{"formula": "Al5Ni", "sg": "P2/m", "case": "(001)-oriented surface, 6.5 Å film", "xc": "r²SCAN", "work function [eV]": 4.13}
{"formula": "Ga2S2Te", "sg": "I41md", "case": "neutral missing Te atom, 30-atom cell", "xc": "PBEsol", "calculated widest gap near the Fermi level [eV]": 1.725, "calculated gap between filled and empty levels [eV]": 1.725}
{"formula": "PbGe7", "sg": "P3m1", "case": "In replacing Ge (site 1 of 7), 1 in 28", "xc": "PBEsol", "lattice constant a [Å]": 4.114, "lattice constant c [Å]": 13.72, "mean distance from the doped site to its 4 nearest neighbours [Å]": 2.576, "change in volume per atom [%]": 1.187}
{"formula": "AlGa4P4As", "sg": "Imm2", "case": "(100)-oriented surface, 3.9 Å film", "xc": "PBE+D3(BJ)", "electron affinity [eV]": 3.83}
{"formula": "SnPtSe2S2", "case": "sheet", "xc": "PBEsol", "electron affinity [eV]": 4.75}
{"formula": "Ga2InP2Sb", "sg": "P3m1", "xc": "PET-OMAD-S (machine-learned potential)", "energy of formation [eV/atom]": -0.15}
{"formula": "GeSiN2O", "sg": "Cc", "case": "(010)-oriented surface, 8.5 Å film", "xc": "PBE0@PBE", "calculated smallest direct gap [eV]": 4.564}
{"formula": "TaTe2", "sg": "P63/mmc", "xc": "PBE", "density of states within about 0.2 eV of the Fermi level [states/eV per atom]": 0.749}
{"formula": "NaScO2", "sg": "R-3m", "case": "Pb substituting for Na, under +4.5% of biaxial strain in the (0001) plane, 1 in 7", "xc": "PBEsol", "net spin moment of the cell [μB]": 0.998, "largest spin moment on one atom [μB]": 0.142}
{"formula": "ordered Mg0.5Zn0.5Se", "sg": "P3m1", "case": "(11-20)-oriented surface, 8.2 Å film", "xc": "PBE", "remark": "doubtful: it includes the strain energy of another functional's geometry", "surface energy [J/m2]": 0.31}
{"formula": "Al3P2As", "sg": "Imm2", "case": "(010) surface, 5.9 Å film", "xc": "PBEsol", "surface energy [J/m2]": 1.04}
{"formula": "Hf2S", "sg": "P63/mmc", "case": "(10-10)-oriented surface, 5.9 Å film", "xc": "revPBE", "remark": "doubtful: it includes the strain energy of another functional's geometry", "surface energy [J/m2]": 1.99}
{"formula": "VHf2C3", "sg": "Immm", "xc": "r²SCAN", "density of states within about 0.4 eV of the Fermi level [states/eV per atom]": 0.320}
{"formula": "GeSe2O6", "sg": "P21/c", "xc": "PBE", "volume [Å³/atom]": 14.8}
{"formula": "Cd6SSe5", "sg": "Cm", "case": "Te substituting for Se (site 4 of 5), 1 in 15", "xc": "PBEsol", "calculated widest gap near the Fermi level [eV]": 0.458, "calculated gap between filled and empty levels [eV]": 0.458}
{"formula": "BiSbTe3", "sg": "R3m", "case": "isolated sheet, 1 layer", "xc": "PBE+rVV10L", "electron affinity [eV]": 4.31}